Au₂Ga₂SSe₃ (Pm) | rVV10 (remark: without LO-TO splitting) | highest phonon wavenumber at q = 0 (without LO–TO splitting) 330 cm⁻¹
Rh₃Sb (Pm-3m), -1.2% biaxial strain in the (001) plane | hybrid DFT (HSE06) | minimum optical phonon frequency ω_min at the Γ point (imaginary modes negative) 123.2 cm⁻¹
intermetallic ScPtAg (I4mm) | hybrid DFT (HSE06) | electronic DOS in a window of about ±0.2 eV centered on the Fermi energy 0.433 states/eV per atom | average v_F 5.550 10⁵ m/s
calcium magnesium oxide (Ca₂MgO₃) (Immm) | DFT (r2SCAN) | volume 12 Å^3/atom
CN₂Nb₂W (Amm2) | PBEsol+DMFT | long-time d-shell moment in the paramagnet (maximum over sites) 0.090 μ_B | maximum short-time (τ = 0) d-shell moment 1.631 μ_B | m*/m_band 1.054
indium telluride (In₂Te) (Cmcm), -1% biaxial strain in the (100) plane | HISS+SOC | volume 30 Å^3/atom
SSeTe₂V₂ (R3m) | r2SCAN+rVV10 (remark: doubtful: it includes the strain energy of another functional's geometry) | ΔH_f -0.7 eV per atom
intermetallic Au₅Ni (P4/mmm), on the lattice of Pt5Ni | hybrid DFT (HSE06) (remark: without LO-TO splitting) | highest phonon wavenumber at q = 0 (without LO–TO splitting) 266 cm⁻¹
As₂B₃Sb (P3m1) | DFT-PBEsol | Voigt–Reuss–Hill shear modulus 107.6 GPa | VRH Young's modulus 251.0 GPa | stiffness matrix element C11 277.1 GPa | stiffness matrix element C12 53.21 GPa | stiffness matrix element C13 41.06 GPa
Hf4RhIn (P4/mmm) | DFT (LDA) | ΔH_f -0.4 eV per atom
Mg4Se3O (P-43m), on the lattice of Mg4Te3O | MACE-MPA-0 (machine-learned potential) | minimum optical phonon frequency ω_min at the Γ point (imaginary modes negative) 92.71 cm⁻¹
Ga3AlSeTe3S2 (Cm) | DFT (r2SCAN) | ΔH_f -0.6 eV per atom
Br₂Cl₂Cu₂Hg (C2) | DFT (r2SCAN) (remark: doubtful: the gap is so narrow that the bands may be inverted) | effective mass of electrons 0.25 m_0
GeN₂OSi (P1) | MACE-MPA-0 (machine-learned potential) | mixing energy relative to Ge₂N₂O and Si₂N₂O in the Cc structure 0.157 meV atom⁻¹
HTaTe₂ (R3m) | r2SCAN+D3(BJ) | ΔH_f -0.5 eV per atom
GaPS₂Se₂ (C2) | vdW-DF-C09 (remark: doubtful: it includes the strain energy of another functional's geometry) | ΔH_f -0.4 eV per atom